Computed values

compound	space group	system	functional	remark	principal ¹¹⁵In hyperfine value (smallest in size) [MHz]	principal ¹¹⁵In hyperfine value (middle in size) [MHz]	principal ¹¹⁵In hyperfine value (largest in size) [MHz]
bixbyite In$_{2}$O$_{3}$	-	($\mathrm{Mg_{In}}$–$\mathrm{Mg_{In}}$) defect complex, charge -1, spin 1/2, on the In site with 6 O at a mean 2.18 Å and the In site with 6 O at a mean 2.19 Å, about C1 symmetry, nucleus: In with 5 O at 2.11 to 2.20 Å, 2.56 Å from the atom with the most spin	HSE	this charge is never the stable one; the isotropic part lacks core polarization	-219	-224	-225
wurtzite GaN	P6$_{3}$mc	($\mathrm{In_{Ga}}$–$\mathrm{Mg_{Ga}}$) defect complex, charge 0, spin 1/2, about C1 symmetry, nucleus: In with 4 N at 2.07 to 2.13 Å, part of the defect, 4.6 Å from the atom with the most spin	HSE	may not be the lowest state of this charge; the cell is far too small for this state; sensitive to the k-mesh; the isotropic part lacks core polarization	-61.0	-69.9	-70.5
zinc-blende InP	-	point defect $\mathrm{In_{P}}$, charge +2, spin 1, about C3v symmetry, nucleus: In with 4 P at 2.54 to 2.57 Å, 6.49 Å from the atom with the most spin, mean of 6 alike	HSE	the ground state is unsure; the isotropic part lacks core polarization	15.2	15.7	25.4